Calculated properties

When the Σ11 (995)/(-3 -3 13)[1-10] asymmetric tilt grain boundary in fcc Cu is calculated with r2SCAN meta-GGA (remark: may depend on the cell's size), the shortest copper-copper distance is 2.32 Å.